Calculated properties

| compound | space group | method | result |
|---|---|---|---|
| cubic PtCuAl2 | Fm-3m | r2SCAN | compression modulus 173 GPa |
| orthorhombic Ti2TaW3 | Cmmm | PET-OMAD-S (machine-learned potential) | compression modulus 196 GPa |
| tetragonal Nb3Mo3N4 | P4mm | HSE06 | V/N 11.4 Å^3/atom |
| rhombohedral Na3PSe3S | R3m | PBEsol | hole conductivity effective mass (directional harmonic mean) 0.707 mₑ; arithmetic mean of the Voigt and Reuss shear moduli 8.92 GPa; isotropic Young's modulus in the Voigt–Reuss–Hill (VRH) scheme 23.71 GPa; longitudinal sound speed in the polycrystalline material 3.248 km/s |